- NbAg7 in Im-3m: PET-MAD-S 1.6 (machine-learned potential) (remark: without LO-TO splitting) maximum zone-center phonon frequency (no LO-TO splitting) 182 cm⁻¹
- Pb2ZrHfO6 in I4mm, on the lattice of Pb2ZrTiO6: WC orientationally averaged effective hole mass (harmonic average) 0.488 m_e
- Sr3CdFe2O6 in C2/m, +1.6% biaxial strain in the (100) plane, other dimensions held: PW91 magnetic moment 0.59 Bohr magnetons per atom
- CdI2-type germanium diselenide, at the lattice parameters of SnSe2: optB88-vdW (remark: doubtful) DOS near EF (about ±0.2 eV) 0.368 states/eV per atom